hydroxyl-terminated bixbyite In$_2$O$_3$(111) with 3.4 bridging OH groups per square nanometer, C atom (in C2H3O2; bonded to 2 O and C) of the adsorbed product of the step OH* + AcOH → OAc* + H2O, surface coverage 0.56 nm⁻²
functional: HSE06 ΔSCF on r²SCAN+rVV10 geometries
remark: the product may have lower forms; less sure, as electrons probably drifted into a level that the hole pulls down
C 1s binding energy (referenced to the vacuum level of the adsorbate-free surface, calibrated to one measured line): 293.28 eV

bare Pd(111) surface, C atom (in CH3; bonded to 3 H, and to Pd of the surface) of the adsorbed product of the step AlMe3 → AlMe2* + Me*, surface coverage 0.95 nm⁻²
functional: r²SCAN ΔSCF on r²SCAN+rVV10 geometries
remark: its lab check passed, but had no case like this; the product may have lower forms
C 1s binding energy (referenced to the Fermi level, calibrated to one measured line): 282.94 eV